Computed values

crystal  symmetry  theory  result
C$_{13}$H$_{23}$ClO  P2$_1$  HSE06  calculated E$_g$ 6.26 eV
Rb4CdNp3O12  Im-3m  r²SCAN shifted to the HSE06 gap  static refractive index n(0) 2.07; high-frequency dielectric constant 4.30; 589 nm refractive index 2.14; Abbe number V$_d$ 21; direct-transition absorption onset at α = 1 × 10⁴ cm⁻¹ 4.08 eV; calculated energy difference ΔE (absorption onset minus band gap) 0.69 eV